First-principles data

Crystal  Space group  System  Functional  Maximum spin magnetic moment on a single atom [μB]
RbNa$_{2}$NiO$_{2}$  I4/mmm, tetragonal  (100) face, t$_{film}$ = 6.9 Å  HISS  0.947